First-principles data

| crystal | symmetry | method | elastic Debye temperature [K] |
|---|---|---|---|
| trigonal Sc2InAlN4 | P3m1 | DFT-PBEsol | 485.8 |